Computed values

A Zn atom (bonded to 4 O; to 5 O without the defect; 2.71 Å from the defect) at an O vacancy holding one H (charge -1; as H on metal; the missing O was bonded to 4 Zn; nearest metals Zn at 1.7 Å, Zn at 2.0 Å, Zn at 2.3 Å, Zn at 2.7 Å and Zn at 3.3 Å) in amorphous oxide of Ga and Zn in the atomic ratio 1:2 was studied in HSE06 on r²SCAN geometries (remark: such values missed their lab check; a learned potential made the glass; it may ionize in a larger cell; metals trap two of the electrons, and in HSE06 such forms are almost never as stable as charge +1; includes a lasting rearrangement of the glass), where its QCC C_Q for Zn-67 equals 27.2 MHz. Within DFT (r2SCAN), a Zn atom (neighbours O at 1.97, 2.04, 2.09 and 2.25 Å; H at 1.73 Å; nearest metal Zn at 3.16 Å; 1.73 Å from the defect) at interstitial H (charge -1; as H on metal; nearest metals Zn at 1.7 Å, In at 2.0 Å, Ga at 3.0 Å, In at 3.3 Å and Zn at 3.4 Å) in amorphous 3:2:1 indium-gallium-zinc oxide (remark: such values missed their lab check; a learned potential made the glass; usually not the lowest form at this charge; includes a lasting rearrangement of the glass; the sign means little, as η is near 1) is found to have a QCC C_Q for Zn-67 of 7.1 MHz and a quadrupolar asymmetry parameter ηQ of 0.97. A Zn atom (with a share of the trapped electrons; neighbours O at 2.03, 2.09 and 2.36 Å; nearest metal Zn at 2.40 Å; 2.82 Å from the defect) at an O vacancy holding one H (charge -1; as H on metal; the missing O was bonded to 2 Ga and 2 Zn; nearest metals Ga at 1.7 Å, Zn at 2.1 Å, Ga at 2.3 Å, Zn at 2.4 Å and Zn at 2.8 Å) in amorphous oxide of Ga and Zn in the atomic ratio 1:1 was studied in DFT (r2SCAN) (remark: such values missed their lab check; a learned potential made the glass; it may ionize in a larger cell; metals trap two of the electrons), where its QCC C_Q for Zn-67 equals 38.1 MHz and its quadrupolar asymmetry parameter ηQ equals 0.38. Within DFT (r2SCAN), a Zn atom (neighbours O at 1.94, 1.96, 1.99 and 2.07 Å; nearest metal Zn at 2.76 Å; 2.83 Å from the defect) at interstitial H (charge +1; as a hydroxyl; nearest metals In at 2.5 Å, Zn at 2.5 Å, Zn at 2.6 Å, Zn at 2.8 Å and Zn at 2.8 Å) in amorphous oxide of In and Zn in the atomic ratio 1:5 (remark: such values missed their lab check; a learned potential made the glass; includes a lasting rearrangement of the glass) is found to have a QCC C_Q for Zn-67 of 17.0 MHz and a quadrupolar asymmetry parameter ηQ of 0.37.